TaNiGe (Pnma, #62) was studied in HSE06 hybrid DFT (remark: doubtful: it includes the strain energy of another functional's geometry), where its formation energy equals -0.52 eV per atom. Rb2SrSn2S4 (C2/m) was studied in HSE06 hybrid DFT, where its mean distance from Rb to its 12 nearest neighbours equals 3.781 Å. The point defect V_S (q = 0) (site 3 of 7) in MgZn7S7Te (P1, #1) (32-site supercell) was studied in r²SCAN+D3(BJ), where its calculated widest gap near the Fermi level equals 1.330 eV and its calculated gap between filled and empty levels equals 1.330 eV. The (001) surface of Ca3TaN3 (Cmcm, #63) (7.6 Å thick film) was studied in PET-MAD-S 1.6 (machine-learned potential), where its surface energy equals 0.87 J/m². Sb12P2Se14Te7 (P1) (middle pair) was studied in TM, where its calculated widest gap near the Fermi level equals 0.423 eV and its calculated gap between filled and empty levels equals 0.423 eV. Within HSE06 hybrid DFT, Ru2Sn3Pb (Fmm2, #42) is found to have a longitudinal speed of sound in a polycrystal of 4.518 km/s, a transverse speed of sound in a polycrystal of 2.486 km/s and an elastic Debye temperature of 305.1 K. Within HSE06 hybrid DFT, the point defect V_Pd (q = 0) in YRhPdIn (F-43m, #216) (relative to the pure elements, supercell of 32 atoms) (remark: doubtful: it includes the strain energy of another functional's geometry) is found to have a formation energy of 1.18 eV. Within HSE06 hybrid DFT, the point defect Y_Ca in SrCaGe (P4/nmm, #129) (1 in every 8 substituted) (remark: doubtful) is found to have a calculated widest gap near the Fermi level of 0.763 eV. Within GAM, the point defect Cu_Ti (q = 0) (next to 5 Al, 7 Cu and 4 Ti) in TiCuAl (Amm2, #38) (36-site supercell) is found to have a density of states within about 0.4 eV of the Fermi level of 0.893 states/eV per atom, a spin polarisation near the Fermi level of -1.25 %, a net spin moment of the cell of 5.532 μB and a largest spin moment on one atom of 0.639 μB. Within r2SCAN meta-GGA, the point defect In_Si in Y6Si2SbTe3 (P-1, #2) (1 in every 6 substituted) is found to have a substitution energy of 1.35 eV. The point defect Zr_Nb (q = 0) (site 1 of 2) in ZrNb3N4 (P-6m2, #187) (relative to the pure elements, supercell of 32 atoms) was studied in r2SCAN meta-GGA, where its formation energy equals -1.08 eV. Within PET-OMat-S (machine-learned potential), Mn6SiGe3 (R3m, #160) is found to have a shear modulus (Hill average) of 75.75 GPa, a Young's modulus (Hill average) of 186.0 GPa, a highest zone-centre vibration of the computed cell of 349.0 cm⁻¹, an energy of mixing from Mn3Ge2 and Mn3Si2 in the R-3m structure of -1.911 meV/atom, a Poisson's ratio (Hill average) of 0.228 and a longitudinal speed of sound in a polycrystal of 5.514 km/s.